DFT results

orthorhombic La₂Ba₂Se₅(100) [Cmce, No. 64], Ba-terminated, with 2 Se beneath / r²SCAN+rVV10 / calculated forbidden gap width at the crystal surface 1.73 eV
Sc2Te3 [Immm], (001) surface, ending in half a plane of Te over Sc / r²SCAN+rVV10 / calculated forbidden gap width at the crystal surface 0.24 eV
monoclinic RhInCa₂O₆(10-1) [P2₁/c, No. 14], O-terminated, with O, O and Ca₂InRh beneath / DFT (r2SCAN) / calculated forbidden gap width at the crystal surface 0.12 eV
LiSr2ReN4 [P21/m], (001) surface, ending in Sr over N / DFT (r2SCAN) / calculated forbidden gap width at the crystal surface 2.20 eV
Pr(SO4)Cl [P21/c], (010) surface, ending in O (out of SO2) over Cl, SO (out of SO2), O, O, Pr, Pr, O, O and SO2 / DFT (r2SCAN) (remark: 4f levels left out) / calculated forbidden gap width at the crystal surface 4.54 eV
Cu[B(OH)4]Cl [P4/n], (102) surface, ending in half a plane of H over O (out of OH), half a plane of Cu2O2H2Cl2, H (out of OH), BO, O, half a plane of H and 2 H / DFT (r2SCAN) / calculated forbidden gap width at the crystal surface 0.68 eV
orthorhombic GeVO₄(100) [Cmmm, No. 65], O-terminated, with GeVO₂ beneath / r²SCAN+U / calculated forbidden gap width at the crystal surface 0.65 eV
hexagonal UNd₃O₆Cl₃(11-20) [P6₃/m, No. 176], Cl-terminated, with Cl, half a plane of Nd, 2 O and Nd beneath / DFT (r2SCAN) (remark: 4f levels left out) / calculated forbidden gap width at the crystal surface 1.70 eV
orthorhombic Ti₃Ca₄O₁₀(001) [Pbca, No. 61], O-terminated, with Ca beneath / DFT (r2SCAN) / calculated forbidden gap width at the crystal surface 2.87 eV
monoclinic Ag₂PdN₄O₈(010) [P2₁/c, No. 14], Ag-terminated, with O (out of NO₂), O, NO (out of NO₂), N, O and Pd beneath / DFT (r2SCAN) / calculated forbidden gap width at the crystal surface 1.82 eV
monoclinic CoCaBaN₂(010) [C2/m, No. 12], CoCaBaN2-terminated, with CoCaBaN2 beneath / DFT (r2SCAN) / calculated forbidden gap width at the crystal surface 0.20 eV
In2Se5 [I4/m], (101) surface, ending in Se over In, Se and Se / r²SCAN+rVV10 / calculated forbidden gap width at the crystal surface 1.57 eV
tetragonal CdBeSi₂As₄(100) [I-4, No. 82], terminated by 2 As, with BeCdSi₂ beneath / DFT (r2SCAN) / calculated forbidden gap width at the crystal surface 1.32 eV
inverse spinel Ga₂NiO₄(110) [P4₁22, No. 91], terminated by half a plane of Ga, with NiGaO₄, Ga, NiGaO₄, Ga, NiGaO₄ and Ga beneath / r²SCAN+U / calculated forbidden gap width at the crystal surface 2.13 eV
CuSO4 [Pnma], (010) surface, ending in half a plane of Cu over O / DFT (r2SCAN) / calculated forbidden gap width at the crystal surface 0.43 eV
CuNiCr2O8 [C2/m], (112) surface, ending in O over 2 O, O and Cr / r²SCAN+U / calculated forbidden gap width at the crystal surface 0.52 eV
MoTe2 [Cmce], (001) surface, ending in Te over Mo, pattern: 1 of 2 that end so / r²SCAN+rVV10 / calculated forbidden gap width at the crystal surface 0.99 eV
double perovskite PtMgLa₂O₆(111), O-terminated, with 3 O beneath / DFT (r2SCAN) / calculated forbidden gap width at the crystal surface 0.55 eV
monoclinic SnBaSiSe₄(100) [P2₁/m, No. 11], terminated by 2 Se, with Si beneath / r²SCAN+rVV10 / calculated forbidden gap width at the crystal surface 2.12 eV
Sr2Ni(SeO3)3 [P-1], (001) surface, ending in O over Se, O, O and O / r²SCAN+U / calculated forbidden gap width at the crystal surface 3.32 eV
chalcopyrite SnZnAs₂(110), As-terminated, with ZnSn beneath / r²SCAN+rVV10 / calculated forbidden gap width at the crystal surface 0.37 eV
monoclinic Nb₂CaO₆(001) [C2/m, No. 12], O-terminated, with Nb, O and O beneath / DFT (r2SCAN) / calculated forbidden gap width at the crystal surface 4.06 eV
monoclinic Tm₂OS₂(100) [P2₁/c, No. 14], S-terminated, with Tm beneath / DFT (r2SCAN) (remark: 4f levels left out) / calculated forbidden gap width at the crystal surface 2.52 eV
trigonal ordered CdTe₀.₅Se₀.₅(11-20) [P3m1, No. 156], Cd₂TeSe-terminated, with Cd₂TeSe beneath / r²SCAN+rVV10 / calculated forbidden gap width at the crystal surface 0.64 eV